Simulation summary

We ran r2SCAN meta-GGA on TaNbN (space group P3m1) and found that its density of states within about 0.2 eV of the Fermi level is 0.369 states/eV per atom and its mean Fermi velocity is 6.588 10⁵ m/s. When La<sub>4</sub>InSnSi<sub>4</sub> (space group P4/m) is calculated with GGA-PBEsol, the density of states within about 0.2 eV of the Fermi level is 0.453 states/eV per atom.